Simulation summary

derived from the RPA on formation and cohesion (on r²SCAN's orbitals) run on F6SnZr (space group P2/c, #13) finished: formation energy per fluorine atom in the random phase approximation = -4.39 eV
derived from the RPA on formation and cohesion (on r²SCAN's orbitals) run on F6PbV (space group P-1, #2) finished: formation energy per fluorine atom in the random phase approximation = -3.61 eV